[hybrid DFT (HSE06)] aluminium nitride (AlN), substitutional Na impurity at the Al site, charge 0, spin 1, about Cs symmetry, nucleus: Al with 4 N at 1.87 to 1.89 Å, 1.89 Å from the atom with the most spin, mean of 2 alike: quadrupole coupling eQVzz/h of ²⁷Al = 4.33 MHz, field-gradient asymmetry η = 0.67, net spin on the atom (in its Voronoi cell) = -0.003 electrons, net s spin on the atom (in its PAW sphere) = -0.003 electrons, net p spin on the atom (in its PAW sphere) = -0.006 electrons, net d spin on the atom (in its PAW sphere) = 0.004 electrons